Calculated properties

Within PBEsol, Y4Fe4B3C [I4mm] (remark: doubtful: it relaxed to a cell whose proportions differ from the given one's by over 8%) is found to have a mixing energy relative to YFeB and YFeC in the P4/nmm structure of -3.210 meV atom⁻¹, a ν_H of 0.232, a polycrystalline longitudinal elastic wave velocity v_l of 4.954 km s⁻¹, an isotropic aggregate V_S of 2.925 km s⁻¹ and a Debye temperature from elastic wave velocities of 389.0 K.